Calculated properties

hexagonal SnInTi₄C₂ in P-6m2, #187, (11-20) facet, thickness t = 6.2 Å; r2SCAN; N(E) within ~0.2 eV of EF 0.745 states/eV per atom
Ca3Co4Ga2 in C2/m, (010) surface, 8.2 Å film; PBEsol; N(E) within ~0.2 eV of EF 0.764 states/eV per atom; spin polarisation in the vicinity of the Fermi level -17.05 %; maximum local spin moment 1.018 Bohr magnetons
trigonal PdCo in P-3m1, #164, (10-10) facet, thickness t = 6.8 Å; r2SCAN; N(E) within ~0.2 eV of EF 1.042 states/eV per atom; spin polarisation in the vicinity of the Fermi level -57.70 %; maximum local spin moment 2.150 Bohr magnetons
TiVWMn in F-43m, (110) surface, 6.4 Å film; HSE06; N(E) within ~0.2 eV of EF 0.857 states/eV per atom